Computed values

r²SCAN run on wurtzite GaN (P63mc), As on N's site next to a vacancy of N, charge +1 finished: Bader charge of Ga (one atom 3.7 Å from the defect's centre) = 1.42 e, Bader charge of N (one atom 4.1 Å from the defect's centre) = -1.59 e, Bader charge of N (mean over 2 atoms 4.2 Å from the defect's centre) = -1.60 e, Bader charge of N (one atom 4.7 Å from the defect's centre) = -1.60 e